bare Rh(111) slab, surface Rh atom (bonded to 9 Rh, and to 2 C of the adsorbate; 0.1 Å above the adsorbate-free surface's top heavy atom; one of 2 alike) beside intact adsorbed pyridine, surface coverage 1.01 nm⁻² by r²SCAN on r²SCAN+rVV10 geometries → ground-state Bader charge of Rh 0.06 e, Q_Bader of Rh (final state, incl. core-hole charge) -0.06 e